surface-hydroxylated (-111)-oriented monoclinic HfO2 carrying 2.3 terminally bound and 2.3 bridged OH per nm², bis(cyclopentadienyl)ruthenium adsorbed, 1.31 nm² surface unit cell
functional: r2SCAN+rVV10
remark: the reference surface relaxed to a lower form
shortest distance from the molecule's C to the surface's Hf: 2.87 Å
net Bader charge of the adsorbed molecule: 0.03 e